titanium tin fluoride TiSnF6 (R-3); r2SCAN meta-GGA; shear modulus 9 GPa; Young's modulus 21 GPa